Crystal & Space group & Case & Method & Electron affinity [eV] \\
\hline
(010)-oriented GeSi surface & Cm & 3.9 Å thick hydrogen-passivated film & HSE06@PBE & 2.59 \\